Computed values

Formula  Method  Equilibrium charge state at midgap [e]  q_max (stable charge states) [e]  Lower end of the range of stable charges [e]
adatom of O on free-standing monolayer WS2 (2H) under 2% biaxial compression  dielectric-dependent range-separated hybrid r²SCAN  0.00  0.00  -1
(SH)_Te in free-standing monolayer 2H-MoTe2  dielectric-dependent range-separated hybrid r²SCAN  1  1  -1
Ge_B in free-standing monolayer h-BN  HSE06  0.00  1  -1
O_Se + V_Se (same atomic plane) in a free-standing 2H-WSe2 ML  dielectric-dependent range-separated hybrid r²SCAN  0.00  0.00  -1